Within hybrid DFT (HSE06), the silver indium iodide AgInI$_2$ (I4/mcm) is found to have a calculated lowest direct bandgap of 1.16 eV.

Within DFT (PBE), Ac2CdTe4 (Fd-3m) is found to have a calculated lowest direct bandgap of 0.20 eV.

Within hybrid DFT (HSE06), the thallium lutetium scandium oxide TlLu$_6$Sc$_5$O$_{18}$ (Pc) is found to have a calculated lowest direct bandgap of 3.79 eV, a calculated E$_g$^SOC of 3.79 eV, a ρ$_{calc}$ of 7.99 g/cm³ and an energy relative to competing phases of 61 meV per atom.

KMnVO4 (I-4) was studied in r²SCAN+U, where its calculated lowest direct bandgap equals 2.72 eV.

Within hybrid DFT (HSE06), Li$_2$SiF$_6$ (P-31m) is found to have a calculated lowest direct bandgap of 11.26 eV.

the barium yttrium copper selenide BaYCuSe$_3$ (Cmcm) was studied in hybrid DFT (HSE06), where its calculated lowest direct bandgap equals 2.09 eV.

Cd$_2$SiO$_4$ (Fddd) was studied in hybrid DFT (HSE06), where its calculated lowest direct bandgap equals 3.36 eV.

Within hybrid DFT (HSE06), AgGaP$_2$S$_6$ (P-31c) is found to have a calculated lowest direct bandgap of 2.18 eV.

cubic RbCdCl$_3$ (Pm-3m) was studied in hybrid DFT (HSE06), where its calculated lowest direct bandgap equals 3.94 eV.

LuSF (P4/nmm) was studied in hybrid DFT (HSE06), where its calculated lowest direct bandgap equals 2.30 eV.

Within hybrid DFT (HSE06), Cs$_2$Tl$_5$SbF$_{10}$ (P4mm) is found to have a calculated lowest direct bandgap of 4.06 eV.

the sodium actinium fluoride NaAcF$_4$ (P3) was studied in r²SCAN0, where its calculated lowest direct bandgap equals 10.25 eV, its ρ$_{calc}$ equals 6.11 g/cm³ and its energy relative to competing phases equals 38 meV per atom.

Within hybrid DFT (HSE06), the radium platinum iodide Ra$_3$PtI$_4$ (P6$_3$/m) is found to have a calculated lowest direct bandgap of 1.02 eV.

Within hybrid DFT (HSE06), Cs2CuSb (P42/m) is found to have a calculated lowest direct bandgap of 1.82 eV.

Within hybrid DFT (HSE06), the potassium chromium oxide K$_2$Cr$_4$O$_{13}$ (C2) is found to have a calculated lowest direct bandgap of 3.35 eV.

Al$_3$B$_2$P$_5$O$_{20}$ (C2) was studied in hybrid DFT (HSE06), where its calculated lowest direct bandgap equals 8.11 eV.

the lanthanum telluride La$_2$Te$_3$ (R-3c) was studied in hybrid DFT (HSE06), where its calculated lowest direct bandgap equals 1.52 eV. In experiments on La2Te3 (I-43d), the band gap is 1.4 eV.

Within hybrid DFT (HSE06), the gadolinium sulfide Gd$_2$S$_3$ (Pnma) is found to have a calculated lowest direct bandgap of 1.56 eV and a ρ$_{calc}$ of 6.15 g/cm³. As measured, it has a density of 6.15 g/cm³ (orthorhombic).

Within r²SCAN+rVV10, GdI3 (R-3) is found to have a calculated lowest direct bandgap of 2.57 eV.

Ba$_2$(SeO$_3$)(SeO$_4$) (Pm) was studied in r²SCANh, where its calculated lowest direct bandgap equals 5.11 eV, its ρ$_{calc}$ equals 4.98 g/cm³ and its energy relative to competing phases equals 11 meV per atom.

Cd$_3$SeS$_2$I$_4$ (Pm) was studied in hybrid DFT (HSE06), where its calculated lowest direct bandgap equals 2.31 eV, its ρ$_{calc}$ equals 3.79 g/cm³ and its energy relative to competing phases equals 52 meV per atom.

Within r²SCANh, Ra$_2$TeF$_2$ (P4/mmm) is found to have a calculated lowest direct bandgap of 2.79 eV, a ρ$_{calc}$ of 6.99 g/cm³ and an energy relative to competing phases of 38 meV per atom.

Within hybrid DFT (HSE06), Li$_2$BeGeO$_4$ (C222$_1$) is found to have a calculated lowest direct bandgap of 6.38 eV.

Within DFT (r2SCAN), NaLiS (P-62m) is found to have a calculated lowest direct bandgap of 3.81 eV.

Within hybrid DFT (HSE06), the beryllium zirconium nitride BeZrN$_2$ (I-42d) is found to have a calculated lowest direct bandgap of 2.28 eV.

Within r²SCAN+rVV10, the rubidium oxide Rb$_2$O (P-3m1) is found to have a calculated lowest direct bandgap of 1.45 eV.

KAlSi$_2$S$_6$ (P1) was studied in hybrid DFT (HSE06), where its calculated lowest direct bandgap equals 4.41 eV.

BiOF (Ccc2) was studied in hybrid DFT (HSE06), where its calculated lowest direct bandgap equals 5.04 eV, its ρ$_{calc}$ equals 4.33 g/cm³ and its energy relative to competing phases equals 130 meV per atom. Experiment gives BiOF (E0_1 type, P4/nmm) a density of 9.1 g/cm³. Experiment gives BiOF (P4/nmm) a band gap of 3.6 eV (direct).

Within hybrid DFT (HSE06), α-LaB$_3$O$_6$ is found to have a calculated lowest direct bandgap of 7.34 eV, a ρ$_{calc}$ of 4.20 g/cm³ and an energy relative to competing phases of 1 meV per atom. As measured, LaB3O6 (C2/c) has a density of 4.18 g/cm³ (monoclinic, single crystal).

Sr$_2$(NO$_3$)(OH)$_3$ (P-62m) was studied in hybrid DFT (HSE06), where its calculated lowest direct bandgap equals 5.48 eV, its ρ$_{calc}$ equals 3.52 g/cm³ and its energy relative to competing phases equals -10 meV per atom.

Hg$_3$S$_2$I$_2$ (Imma) was studied in HSEsol, where its calculated lowest direct bandgap equals 2.43 eV, its ρ$_{calc}$ equals 6.92 g/cm³ and its energy relative to competing phases equals -10 meV per atom. When it is measured, the density is 7.045 g/cm³ (orthorhombic, X-ray density).

Within HSE06+D3, the platinum oxide PtO$_2$ (I4/m) is found to have a calculated lowest direct bandgap of 2.56 eV, a ρ$_{calc}$ of 9.72 g/cm³ and an energy relative to competing phases of 99 meV per atom. In the lab, PtO2 (phase not stated) shows a density of 10.2 g/cm³ (298 K).